Within r2SCAN meta-GGA, a (101)-oriented surface of tetragonal AlCo4Fe6Mn in No. 129 is found to have a WF of 4.39 eV. α-PbO2-type germanium(IV) oxide was studied in the study of doping limits (r²SCAN, against HSE06's band edges), where its VBM-referenced Fermi energy at the hole-doping limit equals 0.89 eV and its n-type Fermi-level pinning position below the conduction band edge equals -1.25 eV.